r²SCAN run on Ag₃Sc₃TeSe₅ (P31m) finished: conduction-band effective mass = 0.63 m₀
r²SCAN run on HfZrTi2S8 (C2/m) (remark: doubtful) finished: conduction-band effective mass = 0.61 m₀
r²SCAN run on SrBaGeAs₂ (P2₁) finished: conduction-band effective mass = 0.52 m₀
revTPSS run on Mg2GeO4 (Fd-3m) finished: conduction-band effective mass = 0.31 m₀
WC run on K₂RbI₃ (P3̄m1) finished: conduction-band effective mass = 0.33 m₀
GGA-PBEsol run on Cd₂MgCaBa₂P₂As₂ (Cm) finished: conduction-band effective mass = 0.33 m₀
LDA run on AgLaSeTe (R3̄m) finished: conduction-band effective mass = 0.42 m₀
TASK run on ordered GaSe₀.₅S₀.₅ (Pm), two-dimensional (2D) nanosheet, 2L (remark: doubtful) finished: conduction-band effective mass = 0.55 m₀
GAM run on Sc2NbVO8 (Amm2) finished: conduction-band effective mass = 1.55 m₀
GGA-PBEsol run on CuBaSbTe₃ (P2₁/m) finished: conduction-band effective mass = 0.19 m₀
LAK run on GeSb₂Se₄ (R3m) finished: conduction-band effective mass = 0.78 m₀
r2SCAN+SOC run on Al₄GaAs₂Sb₃ (I4̄m2) (remark: doubtful) finished: conduction-band effective mass = 0.20 m₀